Computed values

| Crystal | Space group | Case | Functional | Result |
|---|---|---|---|---|
| orthorhombic K4Li2AlGaP4 | I222, no. 23 | at 4 gigapascals | HSE06 | longest distance from Ga to its first shell of neighbours 2.403 Å; change in volume -9.645 % |
| orthorhombic Ga4AlInN6 | Cmmm, no. 65 | uniaxial [001] strain of +1.6% | HSE06 | longest distance from Ga to its first shell of neighbours 2.178 Å; mean transverse strain -0.486 % |